Relaxed structures from a DFT study of HI adsorbed on Si/Ti-terminated Ti5Si3(0001)

They can include metastable forms and reference structures, such as a clean host or a free molecule. Learned potentials proposed many of the starting structures, and made any amorphous part.

A slab (HISi36Ti54, net moment 1.8 μB), relaxed in rev-vdW-DF2 with the first 48 atoms held:
92
Lattice="12.894 0 0 -6.447 11.1665 0 0 0 25" pbc="T T F"
Si 6.447 0.807 6
Si 2.525 1.458 6
Si 10.369 1.458 6
Ti 0 1.858 6
Ti 4.838 2.793 6
Ti 8.056 2.793 6
Si 0 4.529 6
Si 3.922 5.18 6
Si 8.972 5.18 6
Ti 6.447 5.58 6
Ti -1.609 6.515 6
Ti 1.609 6.515 6
Si 6.447 8.251 6
Si -2.525 8.902 6
Si 2.525 8.902 6
Ti 0 9.303 6
Ti -4.838 10.237 6
Ti 4.838 10.237 6
Ti 4.298 0 7.276
Ti 8.596 0 7.276
Ti -2.149 3.722 7.276
Ti 2.149 3.722 7.276
Ti -4.298 7.444 7.276
Ti 4.298 7.444 7.276
Ti 1.609 0.929 8.552
Ti 11.285 0.929 8.552
Ti 6.447 1.864 8.552
Si 3.922 2.264 8.552
Si 8.972 2.264 8.552
Si 0 2.915 8.552
Ti 4.838 4.651 8.552
Ti 8.056 4.651 8.552
Ti 0 5.586 8.552
Si -2.525 5.987 8.552
Si 2.525 5.987 8.552
Si 6.447 6.637 8.552
Ti -1.609 8.373 8.552
Ti 1.609 8.373 8.552
Ti 6.447 9.308 8.552
Si -3.922 9.709 8.552
Si 3.922 9.709 8.552
Si 0 10.36 8.552
Ti 4.298 0 9.829
Ti 8.596 0 9.829
Ti -2.149 3.722 9.829
Ti 2.149 3.722 9.829
Ti -4.298 7.444 9.829
Ti 4.298 7.444 9.829
Si 6.446 0.766 11.099
Si 2.555 1.475 11.089
Si 10.343 1.477 11.088
Ti 0.002 1.826 11.081
Ti 4.867 2.81 11.084
Ti 8.029 2.806 11.085
Si -0.001 4.492 11.09
Si 3.886 5.2 11.099
Si 8.999 5.196 11.092
Ti 6.445 5.551 11.086
Ti -1.587 6.528 11.072
Ti 1.573 6.53 11.07
Si 6.45 8.22 11.088
Si -2.558 8.92 11.09
Si 2.551 8.917 11.133
Ti -0.005 9.265 11.071
Ti -4.865 10.256 11.08
Ti 4.867 10.255 11.081
Ti 4.291 0.006 12.537
Ti 8.609 0.013 12.532
Ti -2.147 3.722 12.539
Ti 2.149 3.712 12.537
Ti -4.299 7.445 12.539
Ti 4.317 7.449 12.531
Ti 1.625 0.938 13.469
Ti 11.274 0.955 13.468
Ti 6.452 1.848 13.471
Ti 4.826 4.664 13.471
Ti 8.076 4.662 13.47
Ti 0.006 5.598 13.451
Ti -1.596 8.373 13.451
Ti 6.464 9.287 13.468
Si 2.505 6 13.63
Ti 1.665 8.405 13.591
Si 0.002 10.335 13.632
Si 3.963 2.288 13.682
Si 8.941 2.291 13.685
Si 0.004 2.885 13.675
Si -2.489 6.007 13.667
Si 6.454 6.596 13.687
Si -3.945 9.727 13.672
Si 3.979 9.742 13.662
I 2.241 8.744 16.455
H 1.02 8.032 17.31

A slab (HISi36Ti54, net moment 1.5 μB), relaxed in rev-vdW-DF2 with the first 48 atoms held:
92
Lattice="12.894 0 0 -6.447 11.1665 0 0 0 25" pbc="T T F"
Si 6.447 0.807 6
Si 2.525 1.458 6
Si 10.369 1.458 6
Ti 0 1.858 6
Ti 4.838 2.793 6
Ti 8.056 2.793 6
Si 0 4.529 6
Si 3.922 5.18 6
Si 8.972 5.18 6
Ti 6.447 5.58 6
Ti -1.609 6.515 6
Ti 1.609 6.515 6
Si 6.447 8.251 6
Si -2.525 8.902 6
Si 2.525 8.902 6
Ti 0 9.303 6
Ti -4.838 10.237 6
Ti 4.838 10.237 6
Ti 4.298 0 7.276
Ti 8.596 0 7.276
Ti -2.149 3.722 7.276
Ti 2.149 3.722 7.276
Ti -4.298 7.444 7.276
Ti 4.298 7.444 7.276
Ti 1.609 0.929 8.552
Ti 11.285 0.929 8.552
Ti 6.447 1.864 8.552
Si 3.922 2.264 8.552
Si 8.972 2.264 8.552
Si 0 2.915 8.552
Ti 4.838 4.651 8.552
Ti 8.056 4.651 8.552
Ti 0 5.586 8.552
Si -2.525 5.987 8.552
Si 2.525 5.987 8.552
Si 6.447 6.637 8.552
Ti -1.609 8.373 8.552
Ti 1.609 8.373 8.552
Ti 6.447 9.308 8.552
Si -3.922 9.709 8.552
Si 3.922 9.709 8.552
Si 0 10.36 8.552
Ti 4.298 0 9.829
Ti 8.596 0 9.829
Ti -2.149 3.722 9.829
Ti 2.149 3.722 9.829
Ti -4.298 7.444 9.829
Ti 4.298 7.444 9.829
Ti 8.016 2.816 11.025
Si 6.446 0.775 11.123
Si 2.558 1.477 11.106
Si 10.317 1.488 11.136
Ti -0.005 1.828 11.082
Ti 4.862 2.814 11.056
Si 0.004 4.502 11.079
Si 3.889 5.199 11.085
Si 8.999 5.197 11.123
Ti 6.441 5.549 11.055
Ti -1.579 6.533 11.086
Ti 1.58 6.532 11.073
Si 6.447 8.213 11.107
Si -2.554 8.919 11.092
Si 2.55 8.912 11.079
Ti -0.001 9.268 11.085
Ti -4.868 10.255 11.086
Ti 4.861 10.257 11.082
Ti 2.137 3.733 12.534
Ti -2.099 3.761 12.532
Ti 4.282 7.449 12.534
Ti -4.281 7.454 12.546
Ti -2.149 11.147 12.546
Ti 2.14 11.104 12.532
Ti 4.857 4.64 13.436
Ti 1.625 0.938 13.48
Ti 11.335 0.9 13.464
Ti 6.475 1.912 13.533
Si 9.058 2.215 13.481
Ti 8.028 4.603 13.533
Ti 0.001 5.58 13.465
Ti -1.634 8.388 13.484
Ti 1.616 8.376 13.464
Ti 6.447 9.29 13.48
Si 3.939 2.273 13.62
Si 6.448 6.619 13.62
Si 0.012 2.877 13.699
Si -2.504 6.007 13.691
Si 2.5 6.001 13.669
Si -3.963 9.732 13.694
Si 3.961 9.718 13.699
Si -0.007 10.332 13.691
I 6.929 3.444 15.893
H 8.207 2.705 16.842

A slab (HISi36Ti54, net moment 1.8 μB), relaxed in rev-vdW-DF2 with the first 48 atoms held:
92
Lattice="12.894 0 0 -6.447 11.1665 0 0 0 25" pbc="T T F"
Si 6.447 0.807 6
Si 2.525 1.458 6
Si 10.369 1.458 6
Ti 0 1.858 6
Ti 4.838 2.793 6
Ti 8.056 2.793 6
Si 0 4.529 6
Si 3.922 5.18 6
Si 8.972 5.18 6
Ti 6.447 5.58 6
Ti -1.609 6.515 6
Ti 1.609 6.515 6
Si 6.447 8.251 6
Si -2.525 8.902 6
Si 2.525 8.902 6
Ti 0 9.303 6
Ti -4.838 10.237 6
Ti 4.838 10.237 6
Ti 4.298 0 7.276
Ti 8.596 0 7.276
Ti -2.149 3.722 7.276
Ti 2.149 3.722 7.276
Ti -4.298 7.444 7.276
Ti 4.298 7.444 7.276
Ti 1.609 0.929 8.552
Ti 11.285 0.929 8.552
Ti 6.447 1.864 8.552
Si 3.922 2.264 8.552
Si 8.972 2.264 8.552
Si 0 2.915 8.552
Ti 4.838 4.651 8.552
Ti 8.056 4.651 8.552
Ti 0 5.586 8.552
Si -2.525 5.987 8.552
Si 2.525 5.987 8.552
Si 6.447 6.637 8.552
Ti -1.609 8.373 8.552
Ti 1.609 8.373 8.552
Ti 6.447 9.308 8.552
Si -3.922 9.709 8.552
Si 3.922 9.709 8.552
Si 0 10.36 8.552
Ti 4.298 0 9.829
Ti 8.596 0 9.829
Ti -2.149 3.722 9.829
Ti 2.149 3.722 9.829
Ti -4.298 7.444 9.829
Ti 4.298 7.444 9.829
Ti -1.574 6.547 11.047
Ti 1.573 6.547 11.045
Si 6.447 0.76 11.126
Si 2.541 1.466 11.08
Si 10.352 1.466 11.081
Ti 0 1.82 11.078
Ti 4.856 2.808 11.085
Ti 8.038 2.807 11.084
Si 0 4.519 11.122
Si 3.871 5.207 11.132
Si 9.022 5.206 11.132
Ti 6.446 5.544 11.088
Si 6.447 8.219 11.085
Si -2.555 8.924 11.119
Si 2.554 8.923 11.118
Ti 0 9.269 11.052
Ti -4.873 10.252 11.075
Ti 4.872 10.251 11.077
Ti 4.256 0.017 12.54
Ti 8.638 0.015 12.54
Ti 2.121 3.662 12.521
Ti 10.774 3.663 12.52
Ti 4.331 7.474 12.536
Ti 8.564 7.472 12.537
Ti 1.532 0.93 13.452
Ti 11.361 0.932 13.452
Ti 6.448 1.884 13.482
Ti 4.832 4.648 13.493
Ti 8.062 4.647 13.493
Si -2.548 5.965 13.521
Si 2.549 5.965 13.519
Ti -1.627 8.388 13.524
Ti 1.626 8.389 13.525
Ti 6.447 9.275 13.486
Si 0 10.398 13.533
Ti 0.001 5.504 13.601
Si 3.946 2.286 13.693
Si 8.949 2.285 13.691
Si 6.447 6.584 13.698
Si -3.951 9.732 13.681
Si 3.952 9.733 13.684
Si 0 2.938 13.863
H 0.001 4.221 14.958
I 0 7.489 15.685
